Q: What does r2SCAN meta-GGA give for SrY2PtO6 (P21/c)?
A: The Y 4d orbital occupancy per atom is 1.2, the centre of gravity of the occupied Y 4d states with respect to the top of the valence band is -3.36 eV, the Pt 5d orbital occupancy per atom is 7.6, the centre of gravity of the occupied Pt 5d states with respect to the top of the valence band is -3.40 eV, the O 2p orbital occupancy per atom is 5.0 and the centre of gravity of the occupied O 2p states with respect to the top of the valence band is -2.89 eV.

Q: What does r2SCAN meta-GGA give for Co1 Ge2 Ni9 (P4/mmm, tetragonal)?
A: The Ge 4p orbital occupancy per atom is 3.1 and the Ge 4p-band center vs. EF (occupied states) is -5.02 eV.

Q: What does r2SCAN meta-GGA give for As2 Cu1 Gd2 O2 Zn1 (P4̄m2, tetragonal)?
A: The O 2p orbital occupancy per atom is 4.8 and the O 2p-band center vs. EF (occupied states) is -3.98 eV.

Task: estimate the r2SCAN meta-GGA result for In2 Rh3 Sc1 (P3̄m1, trigonal).
Answer: Sc 3d orbital occupancy per atom 1.7, Sc 3d-band center vs. EF (occupied states) -2.98 eV, Rh 4d orbital occupancy per atom 8.5, Rh 4d-band center vs. EF (occupied states) -2.77 eV, In 5s orbital occupancy per atom 1.0 and In 5s-band center vs. EF (occupied states) -6.96 eV